First-principles data

Rb3KHg2F9 in P-3m1 by DFT-r2SCAN -> theoretical band gap in the semiconducting spin channel 3.09 eV
NaLi(NO3)2 in C2/c by DFT-HSE06 -> theoretical minimum direct band gap 5.02 eV, theoretical band gap with SOC 5.01 eV
K3IrCl7 in Cm by DFT-HSE06 -> maximum absolute local magnetic moment on Ir (atomic-sphere integration) 0.57 μ_B
Ca2YCu2 in P4/mbm by DFT-r2SCAN -> volume 25.0 Å³/atom
NaGeH in P21/m by DFT-r2SCAN -> distance between the nearest germanium and hydrogen atoms 1.61 Å, distance between the nearest sodium and hydrogen atoms 2.35 Å
TiTaMo6 in P4/mmm by DFT-r2SCAN -> absorption cross section per unit volume of a small sphere in water from 400 to 700 nm 10 μm²/μm³, absorption cross section per unit volume of a small sphere in water from 700 to 1350 nm 3.7 μm²/μm³
HfNi4Al in F-43m by DFT-r2SCAN -> plasma energy ħω_p 3.21 eV, square root of the mean-square Fermi velocity 3.01 ×10⁵ m/s, product of electrical resistivity ρ and carrier mean free path λ 15.3 ×10⁻¹⁶ Ω m²
TiPd8Sn2 in C2/m by DFT-r2SCAN -> formation energy per atom -0.50 eV per atom